First-principles data

compound & space group & system & functional & remark & result & experimental value \\
\hline
MoMn2Ga & Fm-3m & - & DFT (PBEsol) & - & single-crystal elastic constant C12 198.8 GPa; single-crystal elastic constant C44 129.3 GPa; largest local magnetic moment (spin contribution) 0.617 Bohr magnetons; Voigt-Reuss-Hill Poisson ratio ν_VRH 0.317 & - \\
TiFe2In & P4/mmm & - & r2SCAN meta-GGA & doubtful & single-crystal elastic constant C12 93.90 GPa; single-crystal elastic constant C13 66.30 GPa; single-crystal elastic constant C33 189.8 GPa; single-crystal elastic constant C44 69.81 GPa; largest local magnetic moment (spin contribution) 2.645 Bohr magnetons; Voigt-Reuss-Hill Poisson ratio ν_VRH 0.261 & - \\
Pd2CoIn & P4/mmm & - & r2SCAN meta-GGA & - & single-crystal elastic constant C12 117.0 GPa; single-crystal elastic constant C13 125.7 GPa; single-crystal elastic constant C33 203.2 GPa; single-crystal elastic constant C44 78.49 GPa; largest local magnetic moment (spin contribution) 1.998 Bohr magnetons; Voigt-Reuss-Hill Poisson ratio ν_VRH 0.327 & - \\
MnCo2In & Fm-3m & on the lattice of MnCo2Al & DFT (PBEsol) & - & single-crystal elastic constant C12 306.0 GPa; single-crystal elastic constant C44 181.3 GPa; largest local magnetic moment (spin contribution) 2.613 Bohr magnetons; Voigt-Reuss-Hill Poisson ratio ν_VRH 0.354; longitudinal sound velocity vl (polycrystalline) 6.736 km s⁻¹; aggregate shear-wave velocity VS 3.200 km s⁻¹ & - \\
MnCoPtAl & F-43m & - & DFT (PBEsol) & - & single-crystal elastic constant C12 172.8 GPa; single-crystal elastic constant C44 126.3 GPa; largest local magnetic moment (spin contribution) 3.360 Bohr magnetons; magnetocrystalline anisotropy energy (MAE, easy axis positive) 0.000 meV atom⁻¹; magnetocrystalline anisotropy energy density (positive for an easy axis) 0.000 MJ/m³; orbital magnetic moment of the most magnetic element 0.028 Bohr magnetons & - \\
MnRhAgSn & F-43m & - & DFT (PBEsol) & - & single-crystal elastic constant C12 144.9 GPa; single-crystal elastic constant C44 72.20 GPa; largest local magnetic moment (spin contribution) 3.813 Bohr magnetons; Voigt-Reuss-Hill Poisson ratio ν_VRH 0.422 & - \\
B2 FeRh & Pm-3m & - & DFT-LDA & - & single-crystal elastic constant C12 191.0 GPa; single-crystal elastic constant C44 121.0 GPa; largest local magnetic moment (spin contribution) 2.933 Bohr magnetons; Voigt-Reuss-Hill Poisson ratio ν_VRH 0.340; longitudinal sound velocity vl (polycrystalline) 5.555 km s⁻¹; aggregate shear-wave velocity VS 2.733 km s⁻¹ & ordered moment = 3.3 μB (CsCl type, for Fe, antiferromagnetic state, low temperature, near-equiatomic) \\
CrMn2Pt & Fm-3m & - & DFT (PBEsol) & doubtful & single-crystal elastic constant C12 130.7 GPa; single-crystal elastic constant C44 106.9 GPa; largest local magnetic moment (spin contribution) 3.324 Bohr magnetons; Voigt-Reuss-Hill Poisson ratio ν_VRH 0.332 & - \\
FeRhAl2 & P4/mmm & on the lattice of FeCoAl2 & DFT (PBEsol) & - & single-crystal elastic constant C12 199.2 GPa; single-crystal elastic constant C13 192.5 GPa; single-crystal elastic constant C33 463.9 GPa; single-crystal elastic constant C44 171.8 GPa; largest local magnetic moment (spin contribution) 0.316 Bohr magnetons; Voigt-Reuss-Hill Poisson ratio ν_VRH 0.270 & - \\
L10 NiPd & - & - & DFT (PBEsol) & - & single-crystal elastic constant C12 127.1 GPa; single-crystal elastic constant C13 181.2 GPa; single-crystal elastic constant C33 259.6 GPa; single-crystal elastic constant C44 122.4 GPa; largest local magnetic moment (spin contribution) 0.774 Bohr magnetons; Voigt-Reuss-Hill Poisson ratio ν_VRH 0.327 & - \\
Co2CuAl & P4/mmm & - & DFT (PBEsol) & - & single-crystal elastic constant C12 156.2 GPa; single-crystal elastic constant C13 169.2 GPa; single-crystal elastic constant C33 209.0 GPa; single-crystal elastic constant C44 141.6 GPa; largest local magnetic moment (spin contribution) 0.989 Bohr magnetons; Voigt-Reuss-Hill Poisson ratio ν_VRH 0.324 & - \\
Mn2CoGe & P4/mmm & - & rVV10 & - & single-crystal elastic constant C12 141.7 GPa; single-crystal elastic constant C13 136.0 GPa; single-crystal elastic constant C33 283.0 GPa; single-crystal elastic constant C44 118.0 GPa; largest local magnetic moment (spin contribution) 2.239 Bohr magnetons; magnetocrystalline anisotropy energy (MAE, easy axis positive) 0.072 meV atom⁻¹ & - \\
half-Heusler URhSb & - & - & BEEF-vdW & - & single-crystal elastic constant C12 74.35 GPa; single-crystal elastic constant C44 29.44 GPa; largest local magnetic moment (spin contribution) 2.132 Bohr magnetons; Voigt-Reuss-Hill Poisson ratio ν_VRH 0.348; longitudinal sound velocity vl (polycrystalline) 3.796 km s⁻¹; aggregate shear-wave velocity VS 1.831 km s⁻¹ & - \\
Pd2NiIn & P4/mmm & - & r2SCAN meta-GGA & - & single-crystal elastic constant C12 128.2 GPa; single-crystal elastic constant C13 140.7 GPa; single-crystal elastic constant C33 209.5 GPa; single-crystal elastic constant C44 79.06 GPa; largest local magnetic moment (spin contribution) 0.636 Bohr magnetons; Voigt-Reuss-Hill Poisson ratio ν_VRH 0.341 & - \\
MnIn2 & P4/mmm & - & DFT (PBEsol) & - & single-crystal elastic constant C12 10.56 GPa; single-crystal elastic constant C13 46.32 GPa; single-crystal elastic constant C33 211.5 GPa; single-crystal elastic constant C44 41.84 GPa; largest local magnetic moment (spin contribution) 2.343 Bohr magnetons; Voigt-Reuss-Hill Poisson ratio ν_VRH 0.248 & - \\
CrSeS & P3m1 & - & r2SCAN+rVV10 & - & single-crystal elastic constant C12 38.10 GPa; single-crystal elastic constant C13 30.23 GPa; single-crystal elastic constant C33 47.36 GPa; single-crystal elastic constant C44 16.55 GPa; largest local magnetic moment (spin contribution) 2.761 Bohr magnetons; Voigt-Reuss-Hill Poisson ratio ν_VRH 0.284 & - \\
1T-VSe2 & P-3m1 & at 0.5 GPa & r2SCAN+D3(BJ) & - & single-crystal elastic constant C12 67.33 GPa; single-crystal elastic constant C13 24.26 GPa; single-crystal elastic constant C33 43.19 GPa; largest local magnetic moment (spin contribution) 1.293 Bohr magnetons; Voigt-Reuss-Hill Poisson ratio ν_VRH 0.387 & - \\
MgLa2SiSe6 & R-3 & - & r2SCAN meta-GGA & doubtful: two programs disagree under PBEsol & single-crystal elastic constant C12 49.86 GPa & - \\
MgCo2Ge & P4/mmm & - & DFT (PBEsol) & - & single-crystal elastic constant C12 69.49 GPa; single-crystal elastic constant C13 137.3 GPa; single-crystal elastic constant C33 195.5 GPa; single-crystal elastic constant C44 104.8 GPa; largest local magnetic moment (spin contribution) 0.070 Bohr magnetons; Voigt-Reuss-Hill Poisson ratio ν_VRH 0.286 & - \\
MgCoIrSn & F-43m & on the lattice of MgRuIrSn & r2SCAN meta-GGA & - & single-crystal elastic constant C12 108.3 GPa; single-crystal elastic constant C44 90.53 GPa; largest local magnetic moment (spin contribution) 1.418 Bohr magnetons; Voigt-Reuss-Hill Poisson ratio ν_VRH 0.302; longitudinal sound velocity vl (polycrystalline) 4.434 km s⁻¹; aggregate shear-wave velocity VS 2.360 km s⁻¹ & - \\
VRuCoIn & P4mm & - & DFT (PBEsol) & - & single-crystal elastic constant C12 135.1 GPa; single-crystal elastic constant C13 159.8 GPa; single-crystal elastic constant C33 229.8 GPa; single-crystal elastic constant C44 88.45 GPa; largest local magnetic moment (spin contribution) 0.809 Bohr magnetons; Voigt-Reuss-Hill Poisson ratio ν_VRH 0.325 & - \\
Hf8Ru3Pd & P4/mmm & - & r2SCAN meta-GGA & doubtful & single-crystal elastic constant C12 80.60 GPa & - \\
VO2 & Fm-3m & - & r2SCAN meta-GGA & - & single-crystal elastic constant C12 159.9 GPa; single-crystal elastic constant C44 63.98 GPa; largest local magnetic moment (spin contribution) 1.178 Bohr magnetons; Voigt-Reuss-Hill Poisson ratio ν_VRH 0.343; longitudinal sound velocity vl (polycrystalline) 8.755 km s⁻¹; aggregate shear-wave velocity VS 4.280 km s⁻¹ & - \\
NbMnNi2 & I4/mmm & on the lattice of MoMnNi2 & r2SCAN meta-GGA & - & single-crystal elastic constant C12 189.6 GPa; single-crystal elastic constant C13 170.4 GPa; single-crystal elastic constant C33 372.1 GPa; single-crystal elastic constant C44 131.3 GPa; largest local magnetic moment (spin contribution) 2.836 Bohr magnetons; Voigt-Reuss-Hill Poisson ratio ν_VRH 0.317 & - \\